DFT results

formula, space group, case, method, result
La2CoGe3, Fmmm, -, r2SCAN meta-GGA, energy of formation -0.74 eV/atom
RuBiAs, P21/c, -, r2SCAN meta-GGA, "electrons per atom (filled shells, As 4s) 1.6; band centre from the Fermi level (filled shells, As 4s) -11.04 eV; electrons per atom (filled shells, As 4p) 3.3; band centre from the Fermi level (filled shells, As 4p) -3.39 eV"
SrAgSbS3, P21/m, -, r2SCAN shifted to the HSE06 gap, refractive index at long wavelengths 2.84; electronic permittivity 8.08; refractive index at 589 nm 3.24; birefringence at long wavelengths 0.169; birefringence at 589 nm 0.286; onset of direct absorption at 1 per μm 2.04 eV
C15H18O3S2, Cc, -, r2SCAN+rVV10, electron density of states mass 15 m_e; effective density of conduction states at 300 K 1.5e+21 per cm³; distance to the next conduction band 0.00 eV; hole mass 5.0 m_e; hole density of states mass 12 m_e; effective density of valence states at 300 K 1.1e+21 per cm³
La2Ir4InSn3, P-4m2, 119Sn Mössbauer parameters, r2SCAN meta-GGA, mean isomer shift against CaSnO3 or SnO2 1.52 mm/s
La8Rh3Ir2, C2/m, -, r2SCAN meta-GGA, nearest neighbours (La–Rh) 2.83 Å; nearest neighbours (La–Ir) 2.86 Å
Rb3La2YSe6, C2/m, -, r2SCAN+rVV10, electron density of states mass 1.4 m_e; effective density of conduction states at 300 K 4.3e+19 per cm³; distance to the next conduction band 0.24 eV; hole mass 1.0 m_e; hole density of states mass 1.8 m_e; effective density of valence states at 300 K 6.2e+19 per cm³
CsC2O2, C2/m, -, r2SCAN meta-GGA, elastic constant (C44) 8.1 GPa; elastic constant (C55) 6.1 GPa; elastic constant (C66) 6.8 GPa; elastic constant (C15) -7.5 GPa; elastic constant (C25) -2.6 GPa; elastic constant (C35) -4.8 GPa